Simulation summary

DFT (r2SCAN) predicts that MgIn₂SnO₆ (R3) has a volume of 11.9 Å³ per atom.